Computed values

compound  case  method  remark  outward kinetic energy left to the F once it has escaped (estimated after a recoil of 7.344 eV) [eV]  outward kinetic energy left to the F once it has escaped (estimated after a recoil of 7.748 eV) [eV]  outward kinetic energy left to the F once it has escaped (estimated after a recoil of 9.164 eV) [eV]
Si(100)-(2×1), with one F on each dimer atom  recoil ejection of F from the surface, kick 25° from the outward normal at a random open azimuth to the F atom, which has 1 F-Si bond to the surface and is outermost, 1.18 nm² cell at 0 K  r²SCAN molecular dynamics  not checked against measurements  0.01  0.41  1.74